According to r2SCAN+U, CuLiO₂ (space group I4/m, No. 87) has a shear modulus μ of 20 GPa and a Young's modulus of 53 GPa. At the r2SCAN+rVV10 level, gamma-In2Se3 (space group P61) shows a mass per unit volume of 5.36 g/cc, a formation energy ΔEcp relative to the most competing phases of -20 meV/atom and a cohesive energy (E_coh) of 3.35 eV atom⁻¹. In experiments on In2Se3 (orthorhombic), the density is 5.67 g/cm³. In experiments on In2Se3 (phase not stated), the cohesive energy is 3.05 eV per atom (heats of formation).